| Crystal | System | Method | Remark | Equilibrium defect charge at E_F − E_V = 0, referenced to the 4H-SiC valence band [e] | q(E_F = E_C), 4H-SiC [e] |
|---|---|---|---|---|---|
| interstitial C near the interface of SiO2 on 4H-SiC(1-100) | 5.7 Å into the amorphous SiO2 from interface 1, bonded to 1 O + 1 Si at charge +2, bonded to 1 O + 2 Si at charge -2 | r2SCAN | one site in one model; shallow levels aren't counted; includes a wider rearrangement of the stack | 1 | 0.00 |